DFT results

r²SCAN+rVV10 gives Sm-substituted polar orthorhombic HfO2 with Sm on 18.8% of cation sites and 4.69% of the O sites vacant to compensate it (stress-free, one quasi-random Hf26Sm6O61 cell) (remark: not checked against measurements; the polar phase is strongly distorted) a VRH bulk modulus of 208 GPa and an isotropic aggregate shear modulus, (G_V + G_R)/2 of 91 GPa.
PBEsol predicts that Si-doped polar orthorhombic (Pca2_1) ZrO2 with Si on 3.12% of the cation sites and uncompensated vacancies on 1.56% of the O sites (stress-free, one quasi-random Zr31SiO63 cell) (remark: not checked against measurements) has a VRH bulk modulus of 202 GPa and an isotropic aggregate shear modulus, (G_V + G_R)/2 of 97 GPa.
r²SCAN+rVV10 predicts that tetragonal (P42/nmc) ZrO2 co-doped with La on 12.5% and Ti on 6.25% of the cation sites, with compensating vacancies on 3.12% of the O sites (stress-free, one quasi-random Zr26La4Ti2O62 cell) (remark: not checked against measurements; the tetragonal cell is distorted, and is tetragonal only on average) has a VRH bulk modulus of 193 GPa and an isotropic aggregate shear modulus, (G_V + G_R)/2 of 49 GPa.
r²SCAN gives Ce-substituted Pca2₁ HfO2, 12.5% of cation sites (stress-free, one quasi-random Hf28Ce4O64 cell) (remark: not checked against measurements) a VRH bulk modulus of 213 GPa and an isotropic aggregate shear modulus, (G_V + G_R)/2 of 106 GPa.
r²SCAN+rVV10 gives charge-compensated Gd/Ce co-doped polar orthorhombic HfO2 (Pca2_1) with Gd on 12.5% and Ce on 6.25% of cation sites and vacancies on 3.12% of O sites (stress-free, one quasi-random Hf26Gd4Ce2O62 cell) (remark: not checked against measurements; the polar phase is strongly distorted) a VRH bulk modulus of 216 GPa and an isotropic aggregate shear modulus, (G_V + G_R)/2 of 90 GPa.
r²SCAN+rVV10 gives ZrO2 with the monoclinic P21/c structure, Be acceptors on 9.38% of the cation sublattice, O-site vacancies (4.69%) providing charge compensation (stress-free, one quasi-random Zr29Be3O61 cell) (remark: not checked against measurements) a VRH bulk modulus of 171 GPa and an isotropic aggregate shear modulus, (G_V + G_R)/2 of 80 GPa.
HSE06 gives Ta,N-codoped polar orthorhombic ZrO2 (Pca2₁) with Ta on 6.25% of cation sites and N on 3.12% of anion sites (stress-free, one quasi-random Zr30Ta2O62N2 cell) (remark: not checked against measurements) a VRH bulk modulus of 207 GPa and an isotropic aggregate shear modulus, (G_V + G_R)/2 of 109 GPa.
r²SCAN predicts that Y,F-codoped polar orthorhombic HfO2 (Pca2₁) with Y on 6.25% of cation sites and F on 3.12% of anion sites (stress-free, one quasi-random Hf30Y2O62F2 cell) (remark: not checked against measurements) has a VRH bulk modulus of 214 GPa and an isotropic aggregate shear modulus, (G_V + G_R)/2 of 112 GPa.